Zr₃Os₃SiP₂ (space group P-62m)
functional: DFT (r2SCAN)
energy of formation: -1.04 eV per atom